Simulation summary

Q: What does PBEsol give for 2H-CuAlO2 (space group P63/mmc) (-3% uniaxial strain along [0001])?
A: The wavenumber of the lowest-lying optical phonon at the Brillouin zone centre (negative if imaginary) is 54.79 cm⁻¹.

Q: What does GW (G₀W₀@PBE) give for magnesium sulfide (MgS) (space group F-43m)?
A: The theoretical E_g (direct) is 5.127 eV.

Task: estimate the r2SCAN result for ordered Nb0.5Ta0.5Al3 (space group Cmmm).
Answer: crystal density 5.774 g/cm3, average distance from each atom to its closest neighbor 2.708 Å, a-axis lattice constant 5.419 Å, cell length b 8.534 Å, unit cell dimension c 5.419 Å and ⟨d_NN⟩ (Ta site, 12-fold coordination) 2.814 Å

Q: What does PBEsol0 give for B20 osmium monosilicide?
A: The theoretical E_g (direct) is 1.910 eV.
In experiments on it, the band gap is 0.34 eV (cubic).

Task: estimate the PBEsol result for NaYF4 (space group R-3m) (on the lattice of NaScF4).
Answer: wavenumber of the lowest-lying optical phonon at the Brillouin zone centre (negative if imaginary) 121.5 cm⁻¹, ⟨ε_∞⟩ 2.319, static refractive index n(0) averaged over directions 1.523 and Δn (n_e − n_o) 0.016

Task: estimate the SevenNet-l3i5 (machine-learned potential) result for LaAgO2 (space group R-3m).
Answer: C44 9.76 GPa and VRH Poisson's ratio 0.385

Q: What does CHGNet 0.3.0 (machine-learned potential) give for Hf2TiN3 (space group P-3m1) (-1.5% biaxial strain in the (0001) plane)?
A: The average volume per atom is 10.9 Å³ per atom.

Task: estimate the r2SCAN result for ordered Sr0.5Ca0.5O (space group R-3m) (-2.4% uniaxial strain along [0001]).
Answer: average volume per atom 15.3 Å³ per atom

Q: What does PBEsol give for Sc2O2Se (space group I4/mmm) (at 3 GPa)?
A: The a-axis lattice constant is 3.562 Å, the unit cell dimension c is 11.10 Å, the crystal density is 4.737 g/cm3, the average distance from each atom to its closest neighbor is 2.256 Å, the min. Sc–1NN distance is 2.052 Å and the maximum first-shell Sc–neighbour separation r_max is 2.052 Å.

Task: estimate the HSE06@PBE result for SnCdO2 (space group P4mm) (at 4 GPa).
Answer: theoretical energy gap 1.35 eV

Task: estimate the PBEsol result for MnAgBr2 (space group R3m).
Answer: a-axis lattice constant 3.688 Å, unit cell dimension c 24.90 Å, crystal density 5.480 g/cm3 and average distance from each atom to its closest neighbor 2.516 Å

Task: estimate the PET-OMat-S (machine-learned potential) result for C54 titanium digermanide (-1.5% biaxial strain in the (001) plane).
Answer: E_strain 4.594 meV/atom and avg. in-plane stress (+ = tension) -3.091 GPa

Q: What does PBEsol give for Au3Ag3Sn2 (space group P-6m2) (remark: doubtful)?
A: The DOS near E_F (about ±0.2 eV) is 0.256 states/eV per atom.

Task: estimate the PBE+D3(BJ) result for CdCl2 (space group R-3m).
Answer: a-axis lattice constant 3.858 Å, unit cell dimension c 17.46 Å, crystal density 4.057 g/cm3, average distance from each atom to its closest neighbor 2.655 Å, min. Cd–1NN distance 2.655 Å and maximum first-shell Cd–neighbour separation r_max 2.655 Å
In the lab, it shows a = 3.846 Å (CdCl2 type) and a density of 4.08 g/cm³ (rhombohedral, 298 K).

Q: What does PET-OMat-S (machine-learned potential) give for a two-dimensional (2D) nanosheet of ordered Zr0.5Ti0.5Te2 (+1.2% biaxial strain in its plane)?
A: The E_strain is 1.953 meV/atom and the average in-plane stress (tensile positive) is 0.597 N/m.

Task: estimate the PET-MAD-S 1.6 (machine-learned potential) result for ordered Ta1.5Nb0.5O5 (space group Amm2) (at 1.5 GPa).
Answer: average volume per atom 16.9 Å³ per atom